Computed values

Formula  System  Functional  Remark  Length of the shortest zirconium–oxygen bond [Å]  max. Zr-O bond distance [Å]  Zr(surface)-Cl(adsorbate) bond distance [Å]
ZrO2(-111) (monoclinic, hydroxylated, bridging OH at 4.5 nm⁻²)  surface Zr atom (bonded to 6 O, and to Cl of the adsorbate; 1.7 Å below the adsorbate-free surface's top heavy atom; one of 2 alike) beside intact adsorbed Si2Cl6, adsorbate coverage of 0.75 per nm²  r2SCAN+rVV10  partly dissociated, with a bond stretched by over 18%; a bond of the surface opens  2.00  2.30  2.66